Calculated properties

[MS0] tetragonal CsKNa2S2 (P4mm): hole eff. mass (directional harmonic avg.) = 1.512 m_e
[r2SCAN+rVV10] monoclinic Ge2I6V (C2/m): hole eff. mass (directional harmonic avg.) = 1.141 m_e, maximum local spin moment = 2.783 Bohr magnetons
[r²SCAN] orthorhombic BiCsLi4RbSb (Pmm2) (remark: doubtful): hole eff. mass (directional harmonic avg.) = 0.327 m_e
[PBEsol] monoclinic MgO12Si4Zn3 (C2): hole eff. mass (directional harmonic avg.) = 1.800 m_e, largest normal-mode wavenumber at the simulation cell's Brillouin-zone center = 1099 cm^-1, mixing enthalpy with respect to Ibam ZnSiO3 and Ibam MgSiO3 = -2.185 meV per atom